Simulation summary

[r2SCAN+rVV10] a 6-atom Pd cluster on bare AlN(10-10), unreacted with the surface (remark: this method missed its lab check; a larger cell may hold a lower, longer shape): energy of the heaped or upright form less the flat-lying form = 0.22 eV
[HSE06+D3(BJ)//r2SCAN+rVV10] W_4 on α-cristobalite SiO2(101) with 4.9 F/nm², unreacted with the surface (remark: the same calculation in r2SCAN+rVV10 missed its lab check; a much lower form may have been missed; rests on an intact structure that is metastable against reacting with the surface): energy of the heaped or upright form less the flat-lying form = -0.94 eV
[DFT-PBEsol] Bi_3/ML-MoS2 (ML = monolayer), unreacted with the surface (remark: the same calculation in r2SCAN+rVV10 missed its lab check): energy of the heaped or upright form less the flat-lying form = 1.12 eV
[DFT-PBEsol] Mo_5 on bare Si(100)-p(2×2) with tilted (buckled) dimers, unreacted with the surface (remark: the same calculation in r2SCAN+rVV10 missed its lab check; an atom lies within the surface; rests on an intact structure that is metastable against reacting with the surface; the flat form isn't level): energy of the heaped or upright form less the flat-lying form = -0.37 eV
[RPBE] cluster of 4 Mo atoms on Cu(100), unreacted with the surface (remark: the same calculation in r2SCAN+rVV10 missed its lab check): energy of the heaped or upright form less the flat-lying form = 1.45 eV
[DFT-PBEsol] 2-atom antimony nucleus on the clean monoclinic HfO2(-111) surface, unreacted with the surface (remark: the same calculation in r2SCAN+rVV10 missed its lab check; the heaped form may be barely stable, or a saddle): energy of the heaped or upright form less the flat-lying form = 0.81 eV
[DFT-PBEsol] supported Co_2 cluster on 1L PtSe2 (1T polytype), unreacted with the surface (remark: the same calculation in r2SCAN+rVV10 missed its lab check; rests on an intact structure that is metastable against reacting with the surface): energy of the heaped or upright form less the flat-lying form = 0.76 eV
[DFT-PBEsol] 6-atom manganese nucleus on the clean distorted cubic TaN(100) surface, unreacted with the surface (remark: the same calculation in r2SCAN+rVV10 missed its lab check; a larger cell may hold a lower, longer shape; rests on an intact structure that is metastable against reacting with the surface; a soft, vacancy-free slab, unlike the real crystal): energy of the heaped or upright form less the flat-lying form = -0.35 eV
[HSE06+D3(BJ)//r2SCAN+rVV10] a 4-atom Pt cluster on hydroxylated α-Al2O3(0001), with 15.3 bridging OH per nm², unreacted with the surface (remark: the same calculation in r2SCAN+rVV10 missed its lab check; the flat form isn't level): energy of the heaped or upright form less the flat-lying form = -1.86 eV
[rev-vdW-DF2] Mo_6 cluster on the clean MgO(100) surface, unreacted with the surface (remark: the same calculation in r2SCAN+rVV10 missed its lab check; the flat form isn't level): energy of the heaped or upright form less the flat-lying form = -1.67 eV
[DFT-PBEsol] Ir_5 cluster on the clean RuAl(110) surface, unreacted with the surface (remark: the same calculation in r2SCAN+rVV10 missed its lab check; a larger cell may hold a lower, longer shape): energy of the heaped or upright form less the flat-lying form = 1.01 eV
[RPBE] W_3 adsorbed on NH-for-N substituted TiN(111) (the next N layer fully replaced by NH), unreacted with the surface (remark: the same calculation in r2SCAN+rVV10 missed its lab check; rests on an intact structure that is metastable against reacting with the surface; an idealized termination): energy of the heaped or upright form less the flat-lying form = -3.12 eV
[r2SCAN+rVV10] Ru_n (n = 4) on bare rutile-phase TiO2(110), unreacted with the surface (remark: this method missed its lab check; depends on the slab's thickness): energy of the heaped or upright form less the flat-lying form = -0.06 eV
[rev-vdW-DF2] Fe_5/ML-WSe2 (ML = monolayer), unreacted with the surface (remark: the same calculation in r2SCAN+rVV10 missed its lab check): energy of the heaped or upright form less the flat-lying form = -0.98 eV
[r2SCAN+rVV10] cluster of 6 Au atoms on W(110), unreacted with the surface (remark: this method missed its lab check; a larger cell may hold a lower, longer shape): energy of the heaped or upright form less the flat-lying form = 0.75 eV
[RPBE] cluster of 5 Cu atoms on Ti(0001), unreacted with the surface (remark: the same calculation in r2SCAN+rVV10 missed its lab check; a larger cell may hold a lower, longer shape; the slab's magnetism may be an artefact): energy of the heaped or upright form less the flat-lying form = 1.13 eV